polar orthorhombic (Pca21) HfO2 with Ca on 3.12% of the cation sites and compensating vacancies on 1.56% of the O sites ((001) film with εxx = εyy = -2% in the film plane, one quasirandom Hf31CaO63 supercell, monodomain, index 1 for the long axis, index 3 for the polarization direction relative to fluorite) was studied in DFT (LDA) (remark: not checked against measurements), where its second-order elastic constant C44 equals 94 GPa, its second-order elastic constant C55 equals 101 GPa and its second-order elastic constant C66 equals 144 GPa.